DFT results

| compound | space group | method | result |
|---|---|---|---|
| Ir₂B₃ | P6₃/mmc | DFT-r2SCAN | R at λ = 450 nm 52 %; R at λ = 550 nm 54 %; R at λ = 633 nm 54 %; R at λ = 650 nm 54 % |
| UVC₂ | Pnma | DFT-r2SCAN | plasma energy ħω_p 1.97 eV; root-mean-square Fermi velocity 1.49 ×10⁵ m/s; bulk resistivity × electron mean free path 20.4 ×10⁻¹⁶ Ω m²; smallest principal plasma frequency 1.87 eV; highest plasma frequency ωp in any direction 2.12 eV; figure of merit ρλ along the optimal transport axis 18.6 ×10⁻¹⁶ Ω m² |
| HfGeTe | P4/nmm | DFT-r2SCAN | avg. Bader vol. (Hf) 14.8 Å^3; avg. Bader vol. (Ge) 19.6 Å^3; avg. Bader vol. (Te) 36.8 Å^3 |
| Na₂WO₂F₄ | Pbcn | DFT-HSE06 | calculated minimum direct energy gap 5.93 eV; bandgap calculated with spin–orbit coupling (SOC) 5.76 eV; calculated lowest direct bandgap including spin-orbit interaction 5.84 eV |
| CaFe₂O₂(AsO₄)₂ | C2/m | r²SCAN+U shifted to the HSE06 gap | refractive index (589 nm, 13° from c) 2.35; refractive index for 589 nm light polarised at an angle of 37° to the a-axis 2.66; refractive index along the b axis at 589 nm 3.24 |
| Ag₅Zn₆ | Immm | DFT-r2SCAN | mean atomic volume 16.0 Å3/atom |
| Y₃SnN | Pm-3m | DFT-r2SCAN | ε2^inter(0.5 eV) 1.9; ε2^inter(0.75 eV) 0.67; ε2^inter(1 eV) 19; ε2^inter(1.25 eV) 30; ε2^inter(1.5 eV) 19; ε2^inter(2 eV) 7.5 |
| CeCu2Se3 | P21/m | r²SCAN+rVV10 | avg. Bader vol. (Ce) 19.1 Å^3; avg. Bader vol. (Cu) 14.5 Å^3; avg. Bader vol. (Se) 28.6 Å^3 |